Within PBE, ordered Sn0.125Ge0.125Si0.75 in Cm (ordered, space group Cm, 67% unlike pairs) is found to have an energy relative to the P-42m order of -5.028 meV/atom.